Simulation summary

crystal  space group  case  functional  remark  result  measured
MnTi4(PO4)6  R-3  -  r²SCAN+U  -  compression modulus 116 GPa  -
praseodymium neodymium silicide (Pr2NdSi2)  #127  -  r²SCAN, for the best-conducting or the mean polarisation  above a zero of ε1 at 0.43 eV that is too damped to count  lowest plasmon energy for the most conductive or the average polarisation 13.55 eV  -
tetragonal dimagnesium cobalt pentahydride  -  -  r²SCAN  -  G 60 GPa; Young's modulus of elasticity 143 GPa  -
zirconium boride (Zr3B4)  #71  -  G0W0@r²SCAN  -  hot-electron lifetime at 2 eV (G0W0) 8.7 fs; G0W0 electron inelastic mean free path at 2 eV 5.6 nm; G0W0 electron inelastic mean free path at 5 eV 1.21 nm; quasihole lifetime at 2 eV from one-shot GW 6.6 fs; hole IMFP at 2 eV (G0W0) 1.8 nm  -
intermetallic Sr2Cu3Ga5  #72  -  r²SCAN  -  magnetic moment 0.00 Bohr magnetons per atom  -
intermetallic K2SrAu4  #166  -  r²SCAN+rVV10  -  magnetic moment 0.00 Bohr magnetons per atom  -
nickel manganese indium oxide (NiMnIn2O6)  #14  -  r²SCAN+rVV10  -  enthalpy of formation -1.81 eV per atom  -
palladium silicide (Pd5Si)  #12  (110) surface plane  r²SCAN  -  vacuum work function 4.98 eV  -
Sc4Se3S  #65  -  r²SCAN  -  resistivity ρ at 300 K 57.9 μΩ·cm  -
intermetallic SmPdSn  #62  -  r²SCAN  -  enthalpy of formation -0.99 eV per atom  -
γ-iron(II) orthosilicate  -  -  r²SCAN+U with independent particles and r²SCAN+U's gap, at 589 nm  -  birefringence at 589 nm (if below the direct band gap) 0.043; index of refraction at λ = 589 nm (if hν is below the direct bandgap) 2.03  -
platinum telluride (Pt2Te3)  #166  -  LDA  -  G 42 GPa; Young's modulus of elasticity 108 GPa  -
magnesium nickel tantalum oxide (Mg2NiTa2O8)  #15  -  r²SCAN  without scattering by spins  κL along a at 300 K (BTE, r2SCAN) 4.84 W m⁻¹ K⁻¹; lattice contribution to the thermal conductivity along b at 300 K (Boltzmann transport, r2SCAN meta-GGA) 5.05 W m⁻¹ K⁻¹; c-axis κ_lat at 300 K from first-principles Boltzmann transport (r²SCAN) 6.48 W m⁻¹ K⁻¹; average lattice thermal conductivity κL at 300 K without isotope scattering (Boltzmann transport equation, r2SCAN) 5.48 W m⁻¹ K⁻¹; largest eigenvalue of κ_lat (r2SCAN, phonon BTE, T = 300 K) 6.53 W m⁻¹ K⁻¹  -
gold indium antimonide (Au4InSb3)  #187  -  r²SCAN+rVV10  -  magnetic moment 0.00 Bohr magnetons per atom  -
cesium cadmium tin telluride (Cs2CdSnTe4)  #121  (100) surface plane  r²SCAN  -  γ_surf 0.18 J m-2  -
intermetallic BaPd2Al  #59  -  r²SCAN  -  300 K resistivity of 8-nm-wide square nanowires from r2SCAN, corrected for spin-orbit interaction where applicable 24.7 μΩ·cm; Drude relaxation time at 300 K (r2SCAN, with any spin-orbit correction) 18.5 fs; electrical resistivity due to phonon scattering at 77 K in the Ziman approximation, using r2SCAN with any correction for spin-orbit interaction 2.84 μΩ·cm; r2SCAN plasma frequency 4.13 eV; (1/ρ)(dρ/dT) of the phonon-limited resistivity at 300 K in r2SCAN with any SOC correction 0.357 % per K; ratio of worst-direction to best-direction resistivity in r2SCAN, after any SOC correction 6.52  -
C14 Mn2Ti  -  -  r²SCAN+DMFT at 600 K with a fixed double counting  -  DMFT luminous transmittance of a 10 nm thick metallic film 13 %; energy gap of the paramagnetic phase in the DMFT optical-response calculation 0.0 eV; DMFT optical conductivity integrated up to 0.5 eV, normalized to the band-structure value 89 %; absorption coefficient at a wavelength of 5000 nm from dynamical mean-field theory 28.5 per μm; R(5000 nm) from DMFT 84 %; solar absorptance αs of a planar surface (DMFT) 33.3 %  -
GdCo3ZnB  P6/mmm  (10-11) surface  r²SCAN  -  γ_surf 1.95 J m-2  -
magnesium cadmium zinc telluride (MgCd2ZnTe4)  #82  -  HSE06  -  lattice thermal conductivity along the most conductive direction at 300 K from the Boltzmann transport equation with HSE06 5.51 W m⁻¹ K⁻¹; HSE06 isotope effect P = κ_pure/κ_nat − 1 on the lattice thermal conductivity at 300 K 1.8 %  -
Na3GeTaSi3O12  #206  -  DD-RSH-CAM with spin-orbit coupling  -  calculated VBM–CBM gap 7.35 eV  -
titanium nickel phosphide (TiNiP2)  #62  -  r²SCAN  -  G 95 GPa; Young's modulus of elasticity 236 GPa  -
copper cadmium oxide (Cu2CdO4)  #88  -  DD-r²SCANH with spin-orbit coupling  -  Eg^dir − Eg (DD-r2SCANH) 0.00 eV  -
beta-molybdenum monoboride  -  (130) surface plane  r²SCAN  -  γ_surf 2.77 J m-2  -
lithium calcium iron nitride (LiCa2FeN2)  #136  -  r²SCAN  -  maximum local magnetic moment 2.42 Bohr magnetons; saturation magnetisation μ_0M_s 0.00 T; energy by which FM order is favored over the best competing order -1 meV per magnetic atom  -
Cu2Cd3(PO4)4  P1  -  AMSET without the carriers' screening of phonons (r²SCAN's bands fitted to HSE06's, with spin-orbit coupling)  -  AMSET electron drift mobility at T = 900 K 0.0 cm²/Vs; (S²σ)_max (n-type, T = 900 K, AMSET) 0.2 μW/(cm K²); S (AMSET, ne = 10¹⁹ cm⁻³, T = 900 K) -573 μV K⁻¹; maximum figure of merit zT under electron doping at 900 K using an assumed lattice thermal conductivity 0.02; AMSET electron mobility along the second-best axis at 900 K 0.0 cm²/Vs; polar optical phonon scattering rate of electrons in the pure crystal at 900 K 1643.3 per ps  -
SnTiCa2Si2O10  #2  -  HSE06  -  magnetic moment 0.00 Bohr magnetons per atom  -
YAlO3  Pnma  -  Boltzmann equation in the hybrid HSE06  -  ratio of coherences' conductivity κC to total lattice thermal conductivity at 300 K (Boltzmann equation, HSE06) 5.56 %; ratio of maximum to minimum directional lattice thermal conductivity at 300 K from the Boltzmann transport equation with HSE06 1.24; smallest eigenvalue of κ_lat (HSE06, phonon BTE, T = 300 K) 9.56 W m⁻¹ K⁻¹; average frequency-normalised phonon broadening at 300 K at the HSE06 level 1.6 %; Tr(κph)/3 at 300 K at the HSE06 level 10.95 W m⁻¹ K⁻¹  thermal conductivity = 11 W/(m K) (orthorhombic)
cadmium zinc sulfide (CdZn2S3)  #9  -  r²SCAN  -  mass density 4.40 g/cm^3; formation energy with respect to competing phases 10 meV per atom; energy of cohesion 3.06 eV per atom  -
Ga2GeSe  I-42d  -  DD-RSH-CAM with spin-orbit coupling  -  calculated VBM–CBM gap 1.23 eV  -
intermetallic LiHfAu4  #12  -  r²SCAN  -  compression modulus 113 GPa  -
CaBe2N2  I4/mcm  (001) surface  r²SCAN+rVV10  -  γ_surf 1.27 J m-2  -
yttrium zirconium nitride (Y3Zr2N4)  #164  -  r²SCAN, for the best-conducting or the mean polarisation  above a zero of ε1 at 0.36 eV that is too damped to count  lowest plasmon energy for the most conductive or the average polarisation 2.75 eV  -